Computed values

Crystal; System; Theory; Remark; Shortest Si(adsorbate)-Ti(surface) bond length [Å]
SiH2(NHtBu)2 adsorbed on bare TiN(111), ending in Ti; coverage 0.68 per nm², intact; vdW-DF2; at best metastable, as a reacted form is lower in r2SCAN+rVV10; 2.60